Simulation summary

| Compound | Space group | Functional | Remark | Result |
|---|---|---|---|---|
| ZnFe2Sb2O8(OH)2 | P2_1/c | PBEsol+DMFT at 600 K with no U on the anions | - | photon energy at which an insulator's DMFT absorption coefficient reaches 5 μm⁻¹ 2.3 eV; DMFT absorption coefficient at 633 nm 1.8 per μm; DMFT-calculated reflectivity R at λ = 633 nm 15 %; theoretical paramagnetic bandgap Eg in the dynamical mean-field theory optics calculation 1.0 eV; DMFT solar absorptance of an insulating film 200 nm thick 32 % |
| Mg3FeO4 | C2/m | PBEsol+DMFT at 600 K with no U on the anions | - | photon energy at which an insulator's DMFT absorption coefficient reaches 5 μm⁻¹ 4.6 eV; DMFT absorption coefficient at 633 nm 0.0 per μm; DMFT-calculated reflectivity R at λ = 633 nm 10 %; theoretical paramagnetic bandgap Eg in the dynamical mean-field theory optics calculation 1.9 eV; DMFT solar absorptance of an insulating film 200 nm thick 1 % |
| ScV2O6 | Cm | r2SCAN+DMFT at 600 K with no U on the anions | - | photon energy at which an insulator's DMFT absorption coefficient reaches 5 μm⁻¹ 3.6 eV; DMFT solar absorptance of an insulating film 200 nm thick 36 %; DMFT absorption coefficient at 633 nm 2.5 per μm; DMFT-calculated reflectivity R at λ = 633 nm 14 % |
| ZnFe2V3O11 | P-1 | PBEsol+DMFT at 600 K with no U on the anions | with a gap that is probably too wide | photon energy at which an insulator's DMFT absorption coefficient reaches 5 μm⁻¹ 2.5 eV; DMFT absorption coefficient at 633 nm 1.5 per μm; DMFT-calculated reflectivity R at λ = 633 nm 19 %; theoretical paramagnetic bandgap Eg in the dynamical mean-field theory optics calculation 1.3 eV; DMFT solar absorptance of an insulating film 200 nm thick 29 % |